Calculations on SiBiP in P3m1 with r2SCAN+rVV10 yield a bulk modulus B of 42 GPa.
With r2SCAN+U+rVV10, we obtain for Tl₂WI₂Cl₄ in C2/m a per-atom electron population of the occupied Tl(6s) states of 2.0, an occupied Tl 6s band centre relative to the VBM of -3.97 eV, a per-atom electron population of the occupied Tl(6p) states of 0.8, a per-atom electron population of the occupied W(5d) states of 4.3, a per-atom electron population of the occupied I(5p) states of 5.2 and an occupied I 5p band centre relative to the VBM of -1.65 eV.
With r2SCAN+U, we obtain for Cs2KMn3F12 in C2/c a magnetization of 0.47 T.
Calculations on TiZn₃ in P6₃/mmc with DFT-r2SCAN yield a CIELAB lightness L* of 74, a colour parameter a* of 0.00, a yellowness (b*) of 1 and a chroma (C*ab) of 1.
With DFT-r2SCAN, we obtain for Fe₃GaSn₂ in P6/mmm a Fe 3d PDOS at EF (states/eV/Fe atom) of 0.45, a Ga 4s PDOS at EF (states/eV/Ga atom) of 0.003, a Ga 4p PDOS at EF (states/eV/Ga atom) of 0.18, a Sn 5s PDOS at EF (states/eV/Sn atom) of 0.015 and a Sn 5p PDOS at EF (states/eV/Sn atom) of 0.11.
Calculations on Sr₃Pd₂Au₂Ge₄ in Immm with DFT-r2SCAN yield a ħω_p (intraband, unscreened) of 3.80 eV, a minimum unscreened ħω_p over polarizations of 2.46 eV, a lowest plasmon energy of 12.78 eV, a localized surface plasmon resonance quality factor −ε1/ε2 at 633 nm of 0.54, a solar-weighted absorptance of an optically thick sample of 45 % and a daylight transmittance of a 10 nm film of 47 %.
Calculations on Ca2Pd2Al in Immm with DFT-r2SCAN yield a 44 component of the elastic stiffness tensor in Voigt notation of 21.1 GPa, a 55 component of the elastic stiffness tensor in Voigt notation of 25.3 GPa and a 66 component of the elastic stiffness tensor in Voigt notation of 38.0 GPa.
Calculations on Sc₅Sb₄Se in Immm with DFT-r2SCAN yield a 11 component of the elastic stiffness tensor in Voigt notation of 126 GPa, a 12 component of the elastic stiffness tensor in Voigt notation of 26.2 GPa, a 13 component of the elastic stiffness tensor in Voigt notation of 62.7 GPa, a 22 component of the elastic stiffness tensor in Voigt notation of 169 GPa, a 23 component of the elastic stiffness tensor in Voigt notation of 25.3 GPa and a 33 component of the elastic stiffness tensor in Voigt notation of 131 GPa.
Calculations on BiMoS in C2/m with r2SCAN+rVV10 yield a ⟨V_Bader⟩(Bi) of 29.5 Å3, a ⟨V_Bader⟩(Mo) of 14.8 Å3 and a ⟨V_Bader⟩(S) of 21.5 Å3.
Calculations on NaCu2ZrCl8 in P-1 with DFT-HSE06 yield a calculated bandgap of 0.92 eV.
Calculations on RbBa₂Mn₂F₁₁ in I4/mmm with r2SCAN+U yield a net spin moment of 0.00 Bohr magnetons per atom.
With DFT-r2SCAN, we obtain for W₄Mn in I4/m a size of the spin moment per tungsten atom with spin-orbit interaction included of 0.18 μB and a size of the spin moment per manganese atom with spin-orbit interaction included of 3.02 μB.
With DFT-r2SCAN, we obtain for CrRu in Cmmm a mean atomic volume of 13.0 Å^3/atom.
With DFT-r2SCAN, we obtain for V₈N in P4₂/mnm a DOS(EF) of 0.95 per eV per atom.
With DFT-r2SCAN, we obtain for FeCu₄ in R-3m a ⟨V_Bader⟩(Fe) of 11.6 Å3 and a ⟨V_Bader⟩(Cu) of 11.6 Å3.
Calculations on La3Pd3Zn8 in Immm with DFT-r2SCAN yield a CIELAB lightness L* of 81, a colour parameter a* of -1, a yellowness (b*) of 3 and a chroma (C*ab) of 3.
Calculations on CaPdGa₃ in I4mm with DFT-r2SCAN yield an imaginary dielectric function ε2 (interband only) at 0.5 eV of 34, an imaginary dielectric function ε2 (interband only) at 0.75 eV of 33, an imaginary dielectric function ε2 (interband only) at 1 eV of 26, an imaginary dielectric function ε2 (interband only) at 1.25 eV of 30, an imaginary dielectric function ε2 (interband only) at 1.5 eV of 34 and an imaginary dielectric function ε2 (interband only) at 2 eV of 16.
With DFT-r2SCAN, we obtain for W2IrB2 in P4/mbm a calculated electronic band gap Eg with SOC included of 0.00 eV.
With r2SCAN+rVV10, we obtain for Ag2SnSe3 in Imm2 an imaginary dielectric function ε2 (interband only) at 3 eV of 4.1 and an imaginary dielectric function ε2 (interband only) at 5 eV of 6.4.
With DFT-r2SCAN, we obtain for Ta₂FeCo in Amm2 a Weiss temperature θW of -109 K.
Calculations on alpha-cristobalite beryllium fluoride in P4₁2₁2 with DFT-r2SCAN yield an electron band mass of 0.68 m_0.
With DFT-r2SCAN, we obtain for La₂Rh₆B in Fm-3m an average Bader charge of La of 1.41 e, an average Bader charge of Rh of -0.47 e and an average Bader charge of B of 0.03 e.
Calculations on Sr₆TiRu₂O₁₂ in C2/m with DFT-r2SCAN yield an average Bader charge of Sr of 1.60 e, an average Bader charge of Ti of 2.29 e, an average Bader charge of Ru of 1.83 e and an average Bader charge of O of -1.29 e.
With r2SCAN shifted to the HSE06 gap, we obtain for Hf₂N₂Se in P6₃/mmc a long-wavelength limit of the optical refractive index n∞ of 2.82, a clamped-ion dielectric permittivity ε(∞) of 7.98, a n(589 nm) of 2.98, a double refraction at long wavelengths of 0.107, a Δn(589 nm) of 0.122 and an energy at which direct absorption first reaches 1 per micrometre of 3.56 eV.
Calculations on Hf₄PdC₂ in Cmcm with DFT-r2SCAN yield an imaginary dielectric function ε2 (interband only) at 3 eV of 8.8 and an imaginary dielectric function ε2 (interband only) at 5 eV of 8.5.
Calculations on MnZr₆Cl₁₅ in Im-3m with DFT-r2SCAN yield a Weiss temperature θW of 156 K.
Calculations on ordered TiFeCoIn₀.₅Ga₀.₅ in P-4m2 with DFT-r2SCAN yield a nearest-neighbour bond length d(Co–Ga) of 2.55 Å, a nearest-neighbour bond length d(Ti–Co) of 2.55 Å, a nearest-neighbour bond length d(Ti–Fe) of 2.56 Å and a nearest-neighbour bond length d(Fe–In) of 2.63 Å.
Calculations on CeI₂Br₆ in C2/c with r2SCAN+rVV10 yield a mh* (2° from c*) of 2.1 m_0, a mh* (2° from a) of 16 m_0 and a m*h,b of 17 m_0.
Calculations on molybdenum trioxide in Pc with DFT-r2SCAN yield a conduction-band density-of-states effective mass of 3.0 m_0, an effective DOS Nc (T = 300 K) of 1.3e+20 cm^-3, a splitting between the lowest and second-lowest conduction bands of 0.00 eV, a hole eff. mass of 2.8 m_0, a m*_DOS,h of 3.5 m_0 and a NV (300 K) of 1.7e+20 cm^-3.
Calculations on Ni₂Ta₉Se₆ in P-62m with DFT-r2SCAN yield a free-carrier plasma frequency of 1.37 eV, an rms band velocity at the Fermi level of 2.04 ×10⁵ m/s, a ρ0λ product of 62.7 ×10⁻¹⁶ Ω m², a smallest principal plasma frequency of 0.60 eV, a largest principal plasma frequency of 2.21 eV and a resistivity × MFP along the best axis of 26.1 ×10⁻¹⁶ Ω m².
Calculations on Ca₃Zn₃In in C2/m with DFT-r2SCAN yield a real part of the dielectric constant at a wavelength of 633 nm of -11 and an absorptive part ε2 of the complex permittivity for 633 nm light of 11.
With r2SCAN shifted to the HSE06 gap, we obtain for Sr₂YNpO₆ in P2₁/c a n (λ = 589 nm, E at 55° to a) of 1.95, an index of refraction for b-polarized light (589 nm) of 1.96 and a RI at 589 nm (20° from the c axis) of 1.97.